AlMe2Cl adsorbed on bare α-quartz SiO2(0001), closed by siloxane bridges, non-dissociative adsorption, θ = 0.70 nm⁻²; RPBE-D3//r²SCAN+rVV10 (remark: not checked against measurements; counts from the monomer, though the vapour can be largely dimers); E_ads (negative for stable adsorption) -0.46 eV
fluorinated m-HfO2(-111) (18.3 F/nm²) with adsorbed CF3COOH, non-dissociative adsorption, θ = 0.76 nm⁻²; r²SCAN+rVV10 (remark: not checked against measurements; the surface is metastable, as it has a lower form; a bond of the surface opens); E_ads (negative for stable adsorption) -1.24 eV
HI adsorbed on the clean α-Al2O3(0001) surface, non-dissociative adsorption, θ = 0.73 nm⁻²; rev-vdW-DF2//r²SCAN+rVV10 (remark: not checked against measurements; at best metastable, as a reacted form is lower in r2SCAN+rVV10); E_ads (negative for stable adsorption) -0.50 eV
CO adsorbed on the Ru(0001) surface with 9.8 preadsorbed CO per nm², A = 1.02 nm²; rev-vdW-DF2 (remark: this method missed its lab check on clean surfaces); adsorption energy (negative values indicate binding) -1.74 eV; ΔE_ads relative to the clean surface (positive = weaker adsorption) 0.29 eV
CO on Cl-terminated Si(111), all top-layer Si dangling bonds capped by Cl, non-dissociative adsorption, θ = 0.87 nm⁻²; HSE06-D3//r²SCAN+rVV10 (remark: not checked against measurements); E_ads (negative for stable adsorption) -0.10 eV
(CH3)3CNH2 on Mo(111); RPBE//rev-vdW-DF2 (remark: the same calculation in rev-vdW-DF2 missed its lab check); adsorption energy (negative values indicate binding) -0.59 eV; formation energy relative to CH4(g), NH3(g) and H2(g) 2.74 eV
NMe3 adsorbed on β-Si3N4(0001) with 6.0 NH2 and 6.0 NH per nm², non-dissociative adsorption, θ = 0.67 nm⁻²; rev-vdW-DF2//r²SCAN+rVV10 (remark: not checked against measurements); E_ads (negative for stable adsorption) -0.34 eV